monoclinic HgTlGaSnBr4 [Cm, monoclinic] by PET-MAD-S 1.6 (machine-learned potential) → formation energy -0.8 eV per atom
Sc2VZn [P4/mmm], on the lattice of Sc2NbZn by DFT-LDA (remark: doubtful) → mean Fermi velocity 2.101 10⁵ m/s
rhombohedral Mo2WB6 (molybdenum tungsten boride) [R-3m, rhombohedral] by DFT (PBEsol) (remark: doubtful: the cell and its end members may not have kept one structure) → energy of mixing from MoB2 and WB2 in the P6/mmm structure -13.94 meV/atom
tetragonal MoNi2Si2 (molybdenum nickel silicide) [P4/mbm, tetragonal] by r2SCAN meta-GGA → volume 12 Å³ per atom
orthorhombic Ag-Al compound Ag4Al3 [Immm, orthorhombic], biaxial ε∥ = +2%, (001) plane by DFT-LDA → density of states within about 0.2 eV of the Fermi level 0.284 states/eV per atom
trigonal RbMoSO6 [P312, trigonal] by r²SCAN-L → largest spin moment on one atom 0.767 μB
trigonal Pd9InSb2 (palladium indium antimonide) [P-3m1, trigonal], in the Ni9InSb2 lattice by MACE-MPA-0 (machine-learned potential) (remark: without LO-TO splitting) → highest zone-center phonon frequency 336 cm⁻¹
rhombohedral Cs2Sn2O3 (cesium tin oxide) [R-3m, rhombohedral] by GAM → elastic Debye temperature 196.9 K
rhombohedral Ni-Au compound Ni4Au [R-3m, rhombohedral], 6 GPa by r2SCAN meta-GGA → lowest optical phonon at the zone centre (negative if imaginary) 58.35 cm⁻¹
monoclinic B2Al2PSb2As [C2, monoclinic] by DFT (PBEsol) → transverse speed of sound in a polycrystal 3.433 km/s, elastic Debye temperature 420.3 K
MgCdSi2Sb2P2 [C2] by PBEsol+D3(BJ) → mean electron effective mass 0.26 electron masses
tetragonal CsRbCa2As2 (cesium rubidium calcium arsenide) [P4mm, tetragonal] by DFT (PBEsol) → hole mass (harmonic mean over directions) 0.795 m_e, shear modulus (Hill average) 11.06 GPa, Young's modulus (Hill average) 28.49 GPa, elastic constant C11 46.33 GPa, elastic constant C12 6.29 GPa